Computed values

formula	space group	case	method	remark	result
amorphous In-Ga-Zn oxide (In:Ga:Zn = 1:3:6)	-	Zn atom (with a share of the trapped electrons; neighbours O at 1.98, 2.01 and 2.16 Å; nearest metal Zn at 2.55 Å; 1.67 Å from the defect) at an O vacancy (charge 0; the missing O was bonded to 1 In, 1 Ga and 2 Zn; nearest metals Zn at 1.6 Å, Zn at 1.7 Å, In at 2.2 Å, Ga at 2.4 Å and Zn at 2.8 Å)	LAK ΔSCF on r2SCAN geometries	not checked against measurements; a learned potential made the glass	Zn 2p chemical shift in binding energy, referenced to the average of all Zn sites in the defect-free film -0.01 eV
amorphous Al2O3/amorphous InGaZnO4 heterostructure	-	Zn atom (bonded to 1 H at 1.79 Å and 3 O at 1.90 to 2.04 Å; bonded to the added H; 1.7 Å into the amorphous InGaZnO4 from the interface) at an O vacancy with added 2 H (charge +2; 1.7 Å into the amorphous InGaZnO4 from the interface) in a stack	PBEsol ΔSCF on HSE06 geometries	atoms' shifts narrowly missed their lab check; one small model of the interface	defect-induced shift in the Zn 2p binding energy of the same atom 0.82 eV; Zn 2p core-level shift in the initial-state approximation, with respect to the same atom in the absence of the defect 1.07 eV; Zn 2p ΔBE, final-state part (with defect minus without, same atom) -0.25 eV
amorphous In-Ga-Zn oxide (In:Ga:Zn = 3:2:1)	-	Zn atom (neighbours O at 1.93, 1.97 and 2.03 Å; H at 1.64 Å; nearest metal Zn at 3.12 Å; 1.64 Å from the defect) at an O vacancy holding one H (charge +1; as H on metal; the missing O was bonded to 1 In, 1 Ga and 1 Zn; nearest metals Ga at 1.8 Å, Zn at 1.9 Å, In at 2.3 Å, Ga at 3.2 Å and Ga at 3.5 Å)	r2SCAN ΔSCF	not checked against measurements; a learned potential made the glass; without the cell's charged background, about 0.2 eV higher per unit of positive charge	Zn 2p chemical shift in binding energy, referenced to the average of all Zn sites in the defect-free film 0.48 eV
a-In–Ga–Zn–O with cation ratio In:Ga:Zn = 1:4:1	-	random atom, without defects	r2SCAN ΔSCF	not checked against measurements; a learned potential made the glass	Zn 2p BE shift vs. the defect-free film's Zn mean (average of the 9 sites with 4 O as bonded neighbors) 0.01 eV; Zn 2p BE shift vs. the defect-free film's Zn mean (average of the 7 sites with 5 O as bonded neighbors) -0.11 eV
amorphous SiO2/amorphous InGaZnO4 heterostructure	-	Zn atom (bonded to 3 O at 2.00 to 2.07 Å and 1 S at 2.56 Å; bonded to the added S; 2.7 Å into the amorphous InGaZnO4 from the interface) at an O vacancy with added S (charge 0; 1.5 Å into the amorphous InGaZnO4 from the interface) in a stack	PBEsol ΔSCF on HSE06 geometries	atoms' shifts narrowly missed their lab check; one small model of the interface	ΔBE(Zn 2p) vs. the interior mean of defect-free amorphous InGaZnO4 0.33 eV; initial-state Zn 2p CLS vs. the mean line of the defect-free a-InGaZnO4 interior 0.41 eV; ΔBE(Zn 2p), final-state component, w.r.t. avg. BE inside defect-free a-InGaZnO4 -0.08 eV
a-In–Ga–Zn–O with cation ratio In:Ga:Zn = 2:1:3	-	Zn atom (with a share of the trapped electrons; neighbours O at 1.98, 2.02 and 2.11 Å; nearest metal In at 2.62 Å; 1.27 Å from the defect) at an O vacancy (charge 0; the missing O was bonded to 2 In and 1 Zn; nearest metals Zn at 1.3 Å, In at 2.1 Å, In at 2.2 Å, Ga at 2.9 Å and Ga at 3.0 Å)	HSE06 ΔSCF on r2SCAN geometries	not checked against measurements; a learned potential made the glass	Zn 2p chemical shift in binding energy, referenced to the average of all Zn sites in the defect-free film 0.09 eV
amorphous In-Ga-Zn oxide (In:Ga:Zn = 1:1:4)	-	Zn atom (neighbours O at 1.91 and 1.93 Å; H at 1.64 Å; nearest metal Zn at 2.57 Å; 1.64 Å from the defect) at an O vacancy with one H 2.9 Å away (charge -1; as H on metal; the missing O was bonded to 4 Zn; the metals nearest to the vacant site are Zn at 1.1 Å, Zn at 1.6 Å, Zn at 2.2 Å, Zn at 3.2 Å and Zn at 3.3 Å)	HSE06 ΔSCF on r2SCAN geometries	not checked against measurements; a learned potential made the glass; metals trap two of the electrons, and in HSE06 such forms are almost never as stable as charge +1; includes a lasting rearrangement of the glass; without the cell's charged background, about 0.2 eV higher per unit of positive charge	Zn 2p chemical shift in binding energy, referenced to the average of all Zn sites in the defect-free film 0.26 eV
a-In–Ga–Zn–O with cation ratio In:Ga:Zn = 3:1:2	-	metal atom (of those within 4 Å) whose 1s level changes most at an O vacancy (charge +2)	HSE06 ΔSCF on r2SCAN geometries	not checked against measurements; a learned potential made the glass; without the cell's charged background, about 0.2 eV higher per unit of positive charge; some sites include a lasting rearrangement of the glass	Zn 2p BE shift vs. the defect-free film's Zn mean (average of 12 Zn sites) 0.53 eV; lowest Zn 2p chemical shift from the mean zinc binding energy in the defect-free film (12 sites where the atom is zinc) -0.15 eV; Zn 2p binding energy minus its mean over Zn atoms in the defect-free film, highest of 12 sites where the atom in question is Zn 1.01 eV; Zn 2p BE shift vs. the defect-free film's Zn mean (average of the 6 sites with 4 O as bonded neighbors) 0.45 eV
amorphous In-Zn oxide (In:Zn = 2:1)	-	Zn atom (neighbours O at 1.94, 1.95 and 2.01 Å; H at 1.66 Å; nearest metal In at 2.94 Å; 1.66 Å from the defect) at an O vacancy with one H 4.4 Å away (charge -1; as H on metal; the missing O was bonded to 2 In and 2 Zn; the metals nearest to the vacant site are In at 1.8 Å, In at 2.0 Å, Zn at 2.2 Å, Zn at 3.2 Å and In at 3.5 Å)	r2SCAN ΔSCF	not checked against measurements; a learned potential made the glass; the structure isn't a minimum in HSE06; it may ionize in a larger cell; metals trap two of the electrons, and in HSE06 such forms are almost never as stable as charge +1; without the cell's charged background, about 0.2 eV higher per unit of positive charge	Zn 2p chemical shift in binding energy, referenced to the average of all Zn sites in the defect-free film 0.00 eV
amorphous In-Zn-O with In:Zn = 1:5	-	Zn atom (with a share of the trapped electrons; neighbours O at 1.93, 1.98 and 2.07 Å; nearest metal Zn at 2.43 Å; 1.5 Å from the defect) at an O vacancy (charge 0; the missing O was bonded to 1 In and 3 Zn; nearest metals Zn at 1.3 Å, Zn at 1.5 Å, Zn at 2.1 Å, In at 2.6 Å and In at 3.4 Å)	HSE06 ΔSCF on r2SCAN geometries	not checked against measurements; a learned potential made the glass; includes a lasting rearrangement of the glass	Zn 2p chemical shift in binding energy, referenced to the average of all Zn sites in the defect-free film -0.28 eV
amorphous Ga-Zn-O with Ga:Zn = 1:2	-	Zn atom (neighbours O at 1.96, 2.03, 2.09, 2.19 and 2.42 Å; nearest metal Zn at 2.79 Å), quenched sample no. 7, free of defects	HSE06 ΔSCF on r2SCAN geometries	not checked against measurements; a learned potential made the glass	Zn 2p chemical shift in binding energy, referenced to the average of all Zn sites in the defect-free film 0.29 eV
amorphous InGaZnO4	-	Zn atom (with a share of the trapped electrons; neighbours O at 1.94, 2.01 and 2.20 Å; nearest metal In at 2.65 Å; 1.89 Å from the defect) at an O vacancy holding one H (charge -1; as H on metal; the missing O was bonded to 2 In, 1 Ga and 1 Zn; nearest metals In at 1.8 Å, Zn at 1.9 Å, Ga at 2.3 Å, In at 2.6 Å and Zn at 3.0 Å)	HSE06 ΔSCF on r2SCAN geometries	not checked against measurements; a learned potential made the glass; it may ionize in a larger cell; metals trap two of the electrons, and in HSE06 such forms are almost never as stable as charge +1; without the cell's charged background, about 0.2 eV higher per unit of positive charge	Zn 2p chemical shift in binding energy, referenced to the average of all Zn sites in the defect-free film -0.34 eV
amorphous In-Zn-O with In:Zn = 1:3	-	Zn atom (neighbours O at 1.88, 1.89 and 1.90 Å; nearest metal Zn at 2.74 Å; 2.22 Å from the defect) at an O vacancy (charge +2; the missing O was bonded to 1 In and 3 Zn; nearest metals Zn at 2.2 Å, Zn at 2.2 Å, In at 2.6 Å, Zn at 2.6 Å and Zn at 3.5 Å)	r2SCAN ΔSCF	not checked against measurements; a learned potential made the glass; without the cell's charged background, about 0.2 eV higher per unit of positive charge	Zn 2p chemical shift in binding energy, referenced to the average of all Zn sites in the defect-free film 0.76 eV
amorphous In-Zn-O with In:Zn = 5:1	-	Zn atom (neighbours O at 1.90, 1.97, 2.00 and 2.11 Å; nearest metal In at 3.00 Å), quenched sample no. 6, free of defects	LAK ΔSCF on r2SCAN geometries	not checked against measurements; a learned potential made the glass	Zn 2p chemical shift in binding energy, referenced to the average of all Zn sites in the defect-free film -0.09 eV
amorphous Ga-Zn-O with Ga:Zn = 1:5	-	Zn atom (with a share of the trapped electrons; neighbours O at 1.94, 2.10 and 2.13 Å; nearest metal Zn at 2.38 Å; 1.65 Å from the defect) at an O vacancy (charge 0; the missing O was bonded to 4 Zn; nearest metals Zn at 1.6 Å, Zn at 1.7 Å, Zn at 1.9 Å, Zn at 2.4 Å and Zn at 3.1 Å)	r2SCAN ΔSCF	not checked against measurements; a learned potential made the glass	Zn 2p chemical shift in binding energy, referenced to the average of all Zn sites in the defect-free film -0.31 eV
a-In–Ga–Zn–O with cation ratio In:Ga:Zn = 4:1:1	-	Zn atom (neighbours O at 1.94, 1.96 and 2.22 Å; H at 1.60 Å; nearest metal In at 2.79 Å; 1.6 Å from the defect) at an O vacancy with one H 2.9 Å away (charge -1; as H on metal; the missing O was bonded to 3 In and 1 Zn; the metals nearest to the vacant site are In at 1.9 Å, In at 2.1 Å, Zn at 2.2 Å, In at 2.2 Å and In at 3.6 Å)	HSE06 ΔSCF on r2SCAN geometries	not checked against measurements; a learned potential made the glass; it may ionize in a larger cell; metals trap two of the electrons, and in HSE06 such forms are almost never as stable as charge +1; without the cell's charged background, about 0.2 eV higher per unit of positive charge	Zn 2p chemical shift in binding energy, referenced to the average of all Zn sites in the defect-free film -0.03 eV
amorphous In-Ga-Zn oxide (In:Ga:Zn = 2:3:1)	-	nearest metal to an H on metal at an O vacancy holding one H (charge -1; with two electrons trapped on metals)	LAK ΔSCF on r2SCAN geometries	not checked against measurements; a learned potential made the glass; without the cell's charged background, about 0.2 eV higher per unit of positive charge; some sites may ionize in a larger cell; some sites include a lasting rearrangement of the glass; most sites are probably less stable than at charge +1	Zn 2p BE shift vs. the defect-free film's Zn mean (average of 4 Zn sites) -0.06 eV; lowest Zn 2p chemical shift from the mean zinc binding energy in the defect-free film (4 sites where the atom is zinc) -0.50 eV; Zn 2p binding energy minus its mean over Zn atoms in the defect-free film, highest of 4 sites where the atom in question is Zn 0.29 eV
β-Ga2O3	C2/m	Zn_Ga-S_O, charge +3, on the Ga site with 6 O at 1.94 to 2.08 Å and the O site with 4 Ga at 1.87 to 2.07 Å, atom: Zn with 4 O at 1.86 to 2.23 Å and 1 S at 2.31 Å, part of the defect	r2SCAN ΔSCF	such values missed their lab check, which had only other elements	Zn 2p BE shift referenced to the zinc-on-gallium defect with charge -1 2.20 eV; initial-state contribution to the Zn 2p core-level shift relative to substitutional Zn on the Ga site in charge state -1 2.84 eV; final-state screening term in ΔEB(Zn 2p) relative to Zn_Ga(q = -1) -0.64 eV
amorphous In-Ga-Zn oxide (In:Ga:Zn = 2:1:1)	-	metal atom (of those within 4 Å) whose 1s level changes most at interstitial H (charge +1)	r2SCAN ΔSCF	not checked against measurements; a learned potential made the glass; without the cell's charged background, about 0.2 eV higher per unit of positive charge; some sites aren't minima in HSE06; some sites include a lasting rearrangement of the glass	Zn 2p BE shift vs. the defect-free film's Zn mean (average of 7 Zn sites) 0.23 eV; lowest Zn 2p chemical shift from the mean zinc binding energy in the defect-free film (7 sites where the atom is zinc) -0.05 eV; Zn 2p binding energy minus its mean over Zn atoms in the defect-free film, highest of 7 sites where the atom in question is Zn 0.67 eV
amorphous Ga-Zn-O with Ga:Zn = 1:1	-	Zn atom (with a share of the trapped electrons; neighbours O at 1.90 and 2.09 Å; nearest metal Zn at 2.62 Å; 1.56 Å from the defect) at an O vacancy (charge 0; the missing O was bonded to 1 Ga and 3 Zn; nearest metals Zn at 1.6 Å, Zn at 1.6 Å, Zn at 1.9 Å, Ga at 2.2 Å and Ga at 3.2 Å)	LAK ΔSCF on r2SCAN geometries	not checked against measurements; a learned potential made the glass	Zn 2p chemical shift in binding energy, referenced to the average of all Zn sites in the defect-free film 0.55 eV
a-In–Ga–Zn–O with cation ratio In:Ga:Zn = 5:1:3	-	Zn atom (neighbours O at 1.99, 2.03, 2.04 and 2.21 Å; H at 1.66 Å; nearest metal In at 2.99 Å; 1.66 Å from the defect) at an O vacancy holding one H (charge -1; as H on metal; the missing O was bonded to 3 In and 1 Zn; nearest metals In at 1.6 Å, In at 2.0 Å, Zn at 2.1 Å, In at 2.7 Å and In at 3.4 Å)	HSE06 ΔSCF on r2SCAN geometries	not checked against measurements; a learned potential made the glass; it may ionize in a larger cell; metals trap two of the electrons, and in HSE06 such forms are almost never as stable as charge +1; without the cell's charged background, about 0.2 eV higher per unit of positive charge	Zn 2p chemical shift in binding energy, referenced to the average of all Zn sites in the defect-free film -0.31 eV
sphalerite ZnSe	-	P_Se defect, charge -1, atom: Zn with 1 P at 2.28 Å and 3 Se at 2.50 Å, 2.3 Å from the defect	PBEsol ΔSCF on r2SCAN geometries	such values missed their lab check, which had only other elements	Zn 2p BE shift vs. pristine crystal -0.69 eV
amorphous HfO2/amorphous In3GaZn2O8 heterostructure	-	Zn atom (bonded to 5 O at 2.02 to 2.29 Å; 2.4 Å from the defect's centre; 0.6 Å into the amorphous In3GaZn2O8 from the interface) at an O vacancy with added H (charge +3; 1.1 Å into the amorphous In3GaZn2O8 from the interface) in a stack	PBEsol ΔSCF on HSE06 geometries	atoms' shifts narrowly missed their lab check; one small model of the interface; includes a wider rearrangement of the stack; atoms move off their sites; the passivant doesn't stay bonded at the defect	ΔBE(Zn 2p) vs. the interior mean of defect-free amorphous In3GaZn2O8 0.78 eV; initial-state Zn 2p CLS vs. the mean line of the defect-free a-In3GaZn2O8 interior 0.73 eV; ΔBE(Zn 2p), final-state component, w.r.t. avg. BE inside defect-free a-In3GaZn2O8 0.05 eV
amorphous Ga-Zn-O with Ga:Zn = 2:1	-	Zn atom (neighbours O at 1.87, 1.98, 1.99 and 2.10 Å; nearest metal Ga at 2.77 Å), quenched sample no. 7, free of defects	HSE06 ΔSCF on r2SCAN geometries	not checked against measurements; a learned potential made the glass	Zn 2p chemical shift in binding energy, referenced to the average of all Zn sites in the defect-free film 0.45 eV